| Crystal | Space group | Case | Functional | Remark | Result |
|---|---|---|---|---|---|
| B6P3AsSb2 | P3m1 | - | GGA-PBEsol | - | ΔEf 0.0 eV per atom |
| RbLiMoO4 | P31c | +1% biaxial strain in the (0001) plane | HSE | - | computed minimum vertical band gap 6.259 eV; energy difference ΔE with respect to the unstrained lattice 0.281 meV atom⁻¹; average in-plane stress (tensile positive) 0.433 GPa |
| Fe₃CoPt₂ | C2/m, No. 12 | - | AM05+SOC | - | magnetic moment 1.7 Bohr magnetons per atom |
| Mg₅Au₃ | Cmmm, No. 65 | - | GGA-PBEsol | - | N(E) within ~0.2 eV of EF 0.289 states/eV per atom |
| ordered Hf₀.₇₅Zr₀.₂₅N | Pm3̄m, No. 221 | - | GGA-PBEsol | - | bulk modulus 288 GPa |
| GeH₃BCl₅NSi | P2₁/m, No. 11 | at 3 GPa | PBEsol+D3 | - | computed bandgap energy 4.6 eV |
| ordered Ta₀.₅Nb₀.₅N | P3̄m1, No. 164 | -0.75% biaxial strain in the (11-20) plane | PET-OMat-S (machine-learned potential) | - | energy difference ΔE with respect to the unstrained lattice 2.522 meV atom⁻¹; average in-plane stress (tensile positive) -4.848 GPa |
| LuFeC₂ | P4/nmm, No. 129 | - | rVV10 | - | average volume per atom 11 Å³ per atom |
| Sr₃Mn₂O₅ | Immm, No. 71 | - | GGA-PBEsol | - | magnetic moment 0.7 Bohr magnetons per atom |
| ordered PbSi₀.₂₅Ge₀.₇₅ | Pmm2, No. 25 | - | SOGGA | doubtful: it relaxed to a cell whose proportions differ from the given one's by over 8% | N(E) within ~0.2 eV of EF 0.440 states/eV per atom |
| Zr₃NbAl₂C₂ | P3m1, No. 156 | - | WC | - | N(E) within ~0.2 eV of EF 0.384 states/eV per atom |
| NbCoNi₂Al₄ | P4/mmm, No. 123 | - | LAK | doubtful: it includes the strain energy of another functional's geometry | ΔEf -0.4 eV per atom |